{"compound": "RbGeF₃", "space_group": "R3m, no. 160", "method": "DFT-r2SCAN", "mean atomic volume [Å3/atom]": 23.6}